Calculated properties

At the r2SCAN ΔSCF on r2SCAN+rVV10 geometries level, a surface O atom (bonded to 2 Al, and to Si of the adsorbate; 0.1 Å above the adsorbate-free surface's top heavy atom) beside reacted SiH2Cl2 (split into ClH2Si (on O) and Cl (on Al)) on bare a-Al2O3 (adsorbate coverage of 0.90 per nm²) (remark: its lab check passed, but had no case like this; one small patch, and a learned potential made the glass; other products may be lower) shows an O 1s BE (vs. E_vac of the adsorbate-free surface, one-point calibration to experiment) of 538.17 eV, an O 1s relative binding energy (substrate line set to zero) of 1.30 eV, an initial-state term of ΔEB(O 1s) relative to the substrate line of 1.13 eV and an O 1s final-state shift vs. the substrate line of 0.17 eV. According to RPBE on r2SCAN geometries, vacancy-mediated migration of Sn in CNTi2 in No. 141 (ordered-alloy cell, substitutional defect at Ti as a complex with a Ti monovacancy) (remark: the same calculation in r2SCAN missed its lab check) has an activation energy of diffusion at a fixed vacancy concentration of 3.75 eV. According to RPBE//rev-vdW-DF2, the reaction Ta(CH3)3Cl2* + H* → Ta(CH3)2Cl2* + CH4* on Al-terminated Al3Ta(110) precovered with 17.2 H per nm² (1.4 nm² cell) (remark: the surface itself rearranges; the layer rearranges into a higher form than its reference, and a lower one may exist; the barrier may be too high, as the path starts above the reactants' lowest state; the search may have missed a lower arrangement of the layer; may include a further rebuilding of the surface) has a reaction barrier referenced to the separately adsorbed reactants of 2.25 eV. At the HSE06-D3(BJ)//r2SCAN+rVV10 level, the reaction NH3(g) + CH3* → NH2* + CH4(g) (exchange with a surface group; the molecule's H atom bonds to the surface group's C atom, and the rest of the molecule stays on the surface) at a surface In atom on otherwise adsorbate-free InN(11-20) surface (next to an H-covered N atom, in-plane cell area 1.40 nm²) (remark: not checked against measurements) shows an activation energy from the adsorbed state of 1.81 eV, a ΔE‡ measured from the infinitely separated reactants of 0.25 eV and a backward barrier from the adsorbed products of 0.41 eV. At the TASK on r2SCAN geometries level, monoclinic Ga2O3 (β phase, C2/m) with a substitutional Tl density of 6.3×10²⁰/cm³ (1.67% of the Ga lattice sites) (ordered array of neutral impurities, 6 nearest-neighbor O, pure host's r2SCAN lattice, local symmetry Cs, spin-orbit coupling neglected) (remark: not checked against measurements; another form is close in energy, and other methods may prefer it) shows a calculated HOMO–LUMO gap of the doped supercell over the sampled k-points of 3.895 eV. At the HSE06 level, Os replacing Ga in GaP (net magnetization 1 μB (q = 0), 2 μB (q = -1)) (remark: the spin is unsure; such values missed their lab check) shows a FWHM at 0 K of the luminescence from electron capture by a centre of charge 0 of 0.14 eV and a full width at half maximum of the emission band at 0 K for hole capture at charge -1 of 0.15 eV. At the rev-vdW-DF2 level, an ordered monolayer of the phosphonic acid C4H11O3P (R-PO(OH)2 → RPO3H* + H*, R = butyl, H* on a surface anion) on bare MgO(100) surface (remark: not checked against measurements; a small difference, which magnifies errors) shows an incremental reaction energy per added molecule (3.25 → 3.79 nm⁻², negative if exothermic) of -1.8 eV. At the r2SCAN ΔSCF on HSE06 geometries level, a Ga atom (bonded to 4 O at 1.79 to 1.92 Å; 2.3 Å from the defect's centre; 2.0 Å into the amorphous InGa3Zn2O8 from the interface) at an O vacancy with added 2 F (charge 0; 2.4 Å into the amorphous InGa3Zn2O8 from the interface) in a stack of amorphous InGa3Zn2O8 capped with amorphous HfO2 (remark: atoms' shifts narrowly missed their lab check; one small model of the interface) shows a Ga 2p XPS peak shift toward higher binding energy from the average position inside the amorphous InGa3Zn2O8 before the defect is introduced of -0.15 eV. At the LDA on r2SCAN+rVV10 geometries level, a shorted capacitor of wurtzite Al0.86B0.14N (0001) between W(111) electrodes (8 cation planes thick, ordered alloy with zigzag chains of the rarer cation, bcc W strained to fit the film, abrupt single-domain model) (remark: not checked against measurements) shows an electric field in the film perpendicular to the interfaces (positive in the polarisation direction) of -3.7 MV/cm. At the r²SCAN level, an In atom (with a share of the trapped electrons; neighbours O at 2.14, 2.20 and 2.22 Å; nearest metal Ga at 2.70 Å; 2.21 Å from the defect) at an O vacancy holding one H (charge -1; as H on metal; the missing O was bonded to 1 In and 2 Ga; nearest metals Ga at 1.6 Å, Ga at 2.0 Å, In at 2.2 Å, Ga at 3.3 Å and Ga at 3.3 Å) in non-crystalline In-Ga oxide of metal composition In:Ga = 1:5 (remark: a learned potential made the glass; metals trap two of the electrons, and in HSE06 such forms are almost never as stable as charge +1) shows an additional s electron count in the atom's sphere compared with its defect-free value of 0.21. According to r2SCAN+rVV10//rev-vdW-DF2, the reaction Rh(C2H4)2(acac)* + H* → Rh(C2H4)2* + Hacac* on Rh(100) (Hacac: acetylacetone (enol), acac: acetylacetonate) (remark: this method puts whole depositions too far uphill) has a ΔE_rxn (species adsorbed separately) of -0.72 eV. According to r2SCAN+rVV10, the reaction Si-O + HBr → Si-Br + H-O of one molecule with one Si-O bond in fluorinated silica glass (SiOF) at 7 at.% F (simulated as Si36F8O68) (at one 1.59 Å bond picked as typical, with the attacked Si bonded to 1 F and 3 O, and the leaving O to 2 Si at an angle of 153° to the bond) (remark: the glass is a bond-switching model; the attacked bond doesn't fully break) has a calculated transition-state band gap at Γ of 4.61 eV and a calculated zone-center band gap of the reacted supercell of 5.13 eV.